formula	symmetry	theory	result
orthorhombic PaPbKS4	Imma	r²SCAN+rVV10	effective electron mass in the a direction 2.8 m_e; effective mass of electrons along the crystallographic b axis 41 m_e
Na2CoGeO4	Pc	r²SCAN+U	effective mass of electrons along the crystallographic b axis 0.38 m_e; electron effective mass at 11° from the a axis 0.40 m_e; electron mass 11° off the ab-plane normal 0.41 m_e
monoclinic Tb2LaTl3Se6	C2/m	r²SCAN+rVV10	effective electron mass in the a direction 0.57 m_e; effective mass of electrons along the crystallographic b axis 0.85 m_e; effective mass of electrons along the ab-plane normal 2.9 m_e
trigonal RuFeRaO6	P312	r²SCAN+U	electron effective mass in the ab plane 3.1 m_e
monoclinic C40H32N2O2	C2	r²SCAN+rVV10	electron effective mass at 4° from the a axis 4.8 m_e; effective mass of electrons along the crystallographic b axis 8.6 m_e; electron mass 4° off the ab-plane normal 30 m_e
hexagonal Mn2Ba2Sb2O	P6_3/mmc	r²SCAN+rVV10	electron effective mass in the ab plane 0.39 m_e; electron m* (∥ c) 1.1 m_e
tetragonal Ta2SnSrO7	I-4m2	r²SCAN	electron effective mass in the ab plane 0.31 m_e
monoclinic MoMgO4	P2/c	r²SCAN	[101]-direction electron mass 1.9 m_e; effective mass of electrons along the crystallographic b axis 2.8 m_e; electron effective mass at 4° from [10−1] 5.3 m_e